DFT results

With r²SCAN, we obtain for AgPt₅Mg₆(001) surface [P2/m] (13.7 Å film) an average distance from each atom to its closest neighbor of 2.696 Å, a film thickness measured between the outermost atomic centers of 11.75 Å and a shortest interatomic distance of 2.615 Å.

With GGA-PBEsol, we obtain for Pd4Cd4Ag [Imm2] a density of electronic states g(E) within roughly 0.4 eV on either side of the Fermi level of 0.297 states/eV per atom and an enthalpy of mixing ΔH_mix from the I4/mmm end members Pd₄Ag₅ and Pd₄Cd₅ of -29.99 meV atom⁻¹.

Calculations on a two-dimensional (2D) nanosheet of nickel perrhenate [P3̄m1] (1 layer) with HISS yield a directional harmonic mean hole mass ⟨1/m_h*⟩⁻¹ of 2.111 m₀ and a largest atomic spin magnetic moment of 1.787 μ_B.

Calculations on α-polonium(001) surface (9.9 Å film) with HSE12s (remark: doubtful: it includes the strain energy of another functional's geometry) yield a surface energy per unit area of 0.15 J m⁻².

Calculations on XA-type CoFe₂Si with r²SCAN yield a density of electronic states g(E) within roughly 0.4 eV on either side of the Fermi level of 0.513 states/eV per atom, a spin polarization near the Fermi level of -3.85 % and a largest atomic spin magnetic moment of 2.826 μ_B.

With r²SCAN, we obtain for a neutral Mg vacancy (site 1 of 3) in MgCdS2 [P3m1] (48-atom cell) a M_tot per cell of 2 μ_B and a largest atomic spin magnetic moment of 0.467 μ_B.

With MS-B86bl, we obtain for Ge₂SbPTe₆ [Pm] (remark: doubtful: it includes the strain energy of another functional's geometry) an enthalpy of mixing ΔH_mix from the P21/m end members GeSbTe₃ and GePTe₃ of 13.48 meV atom⁻¹.

Calculations on In₂Sr₃P₄ [Pnnm] with HSE yield a theoretical largest gap near E_F of 1.335 eV and a theoretical ε(lowest unoccupied) − ε(highest occupied) of 1.335 eV.

With HSE, we obtain for Pt₇MnGe₂(100) surface [I4/mmm] (7.9 Å film) a theoretical E_g of 0.00 eV.

With GGA-PBEsol, we obtain for the (001) surface of AuAg3 [Cmcm] (4.7 Å film) a WF of 4.92 eV.

With HSE, we obtain for a neutral oxygen self-interstitial (Oᵢ) in Ti₃TaSr₄O₁₂ [Im3̄m] (40-atom cell, from the pure elements) (remark: doubtful: it includes the strain energy of another functional's geometry) a formation enthalpy of -0.62 eV.

With BEEF-vdW, we obtain for a neutral vacant tellurium site (Va_Te) (site 3 of 4) in W₃NbSe₄Te₄ [P3m1] (36-atom cell, from the pure elements) (remark: doubtful: it includes the strain energy of another functional's geometry) a formation enthalpy of 1.57 eV.

With PET-OMat-S (machine-learned potential), we obtain for Mn3Ni2 [P4/mmm] a lowest zone-center optical phonon frequency (negative if imaginary) of 78.06 1/cm.

With MACE-MPA-0 (machine-learned potential), we obtain for Co₅Te₆ [R3̄] a mean atomic volume of 19.1 Å3/atom.

With HSE, we obtain for a neutral O interstitial in Mg2YAg [Cmcm] (32-atom cell) a density of electronic states g(E) within roughly 0.4 eV on either side of the Fermi level of 0.477 states/eV per atom.

Calculations on a neutral La interstitial in LaAg6Al6 [C2/m] (26-atom cell) with r²SCAN yield a density of electronic states g(E) within roughly 0.4 eV on either side of the Fermi level of 0.338 states/eV per atom.